{"compound": "VMg2Lu3S8", "space_group": "R-3m", "method": "r2SCAN shifted to the HSE06 gap", "n⊥c (λ = 589 nm)": 2.40, "c-axis refractive index at 589 nm": 2.48}
{"compound": "Mg2Si2AsP3", "space_group": "C2", "method": "r2SCAN shifted to the HSE06 gap", "b-axis refractive index at 589 nm": 3.06, "589 nm refractive index for polarization 5° off the c-axis": 3.06, "refractive index n for 589 nm light polarised nearly normal to the b–c plane": 3.12}
{"compound": "Ba2GeAsN", "space_group": "P2_1/m", "method": "r2SCAN+rVV10 shifted to the HSE06 gap", "589 nm refractive index for polarization 5° off the c-axis": 2.97, "b-axis refractive index at 589 nm": 3.47, "refractive index n for 589 nm light polarised nearly normal to the b–c plane": 3.70}
{"compound": "V2ScO6", "space_group": "Cm", "method": "r2SCAN+U shifted to the HSE06 gap", "589 nm refractive index for polarization 9° off the c-axis": 2.28, "b-axis refractive index at 589 nm": 2.47, "refractive index n for 589 nm light polarised nearly normal to the b–c plane": 2.65}
{"compound": "Ba2SrUO6", "space_group": "P21/c", "method": "r2SCAN shifted to the HSE06 gap", "589 nm refractive index for polarization 48° off the c-axis": 1.96, "b-axis refractive index at 589 nm": 1.96, "principal refractive index at 589 nm (13° from a)": 1.97}
{"compound": "GaPOS3", "space_group": "P1", "method": "r2SCAN shifted to the HSE06 gap", "589 nm refractive index for polarization 39° off the c-axis": 2.04, "refractive index at 589 nm in a direction 39° from the b axis": 2.27, "refractive index at 589 nm in a direction 52° from the b axis": 2.31}
{"compound": "AuKTe", "space_group": "Pmma", "method": "r2SCAN+rVV10 shifted to the HSE06 gap", "index of refraction for a-polarized light (589 nm)": 4.29, "b-axis refractive index at 589 nm": 2.13, "c-axis refractive index at 589 nm": 3.37}
{"compound": "Fe2HoBaO5", "space_group": "Pmma", "method": "r2SCAN+U shifted to the HSE06 gap", "index of refraction for a-polarized light (589 nm)": 2.34, "b-axis refractive index at 589 nm": 2.29, "c-axis refractive index at 589 nm": 2.22}
{"compound": "ReLi2Cl6", "space_group": "Pnnm", "method": "r2SCAN shifted to the HSE06 gap", "index of refraction for a-polarized light (589 nm)": 1.96, "b-axis refractive index at 589 nm": 1.99, "c-axis refractive index at 589 nm": 1.96}
{"compound": "RbCsSb2O4", "space_group": "C2", "method": "r2SCAN shifted to the HSE06 gap", "b-axis refractive index at 589 nm": 1.84, "refractive index n for 589 nm light polarised nearly normal to the b–c plane": 1.91, "589 nm refractive index for polarization 6° off the c-axis": 2.01}
{"compound": "C11H17NO4", "space_group": "Cc", "method": "r2SCAN+rVV10 shifted to the HSE06 gap", "589 nm refractive index for polarization 41° off the c-axis": 1.52, "b-axis refractive index at 589 nm": 1.61, "principal refractive index at 589 nm (42° from a)": 1.63}
{"compound": "Au2CaGeSe4", "space_group": "I222", "method": "r2SCAN+rVV10 shifted to the HSE06 gap", "index of refraction for a-polarized light (589 nm)": 3.15, "b-axis refractive index at 589 nm": 2.84, "c-axis refractive index at 589 nm": 3.07}
{"compound": "Cs2EuF5", "space_group": "C2/m", "method": "r2SCAN shifted to the HSE06 gap", "589 nm refractive index for polarization 57° off the c-axis": 1.45, "b-axis refractive index at 589 nm": 1.45, "principal refractive index at 589 nm (26° from a)": 1.46}
{"compound": "Bi3O5", "space_group": "P-1", "method": "r2SCAN shifted to the HSE06 gap", "refractive index at 589 nm nearly normal to the ac plane": 2.43, "principal refractive index at 589 nm (26° from a)": 2.48, "589 nm refractive index for polarization 25° off the c-axis": 2.86}
{"compound": "C16H18BrNO4", "space_group": "P2_1", "method": "r2SCAN+rVV10 shifted to the HSE06 gap", "principal refractive index at 589 nm (20° from a)": 1.67, "b-axis refractive index at 589 nm": 1.67, "589 nm refractive index for polarization 29° off the c-axis": 1.90}
{"compound": "Mn8BaO16", "space_group": "P2/c", "method": "r2SCAN+U shifted to the HSE06 gap", "principal refractive index at 589 nm (26° from a)": 2.62, "b-axis refractive index at 589 nm": 2.85, "589 nm refractive index for polarization 17° off the c-axis": 3.28}